{"compound": "hydroxylated α-cristobalite SiO2(101) (single silanols, 4.9 OH/nm²)", "system": "Si atom (in C4H12NOSi; bonded to H, O and N, and to O of the surface) of the adsorbed product of the step O-SiH2(NEt2)* + N2O → O-SiH(NEt2)(OH)* + N2 (earlier: SiH2(NEt2)2 binds at O-H and loses NEt2 as HNEt2), coverage 0.61 per nm²", "method": "r2SCAN ΔSCF on r2SCAN+rVV10 geometries", "remark": "not checked against measurements; the product may have lower forms", "core-level Si 2p3/2 binding-energy shift (relative to Si bonded to 2 H and 2 N in gaseous SiH2(NEt2)2) [eV]": 1.44, "initial-state part of the Si 2p3/2 shift (relative to Si bonded to 2 H and 2 N in gaseous SiH2(NEt2)2) [eV]": 1.68, "final-state (screening) part of the Si 2p3/2 shift (relative to Si bonded to 2 H and 2 N in gaseous SiH2(NEt2)2) [eV]": -0.24}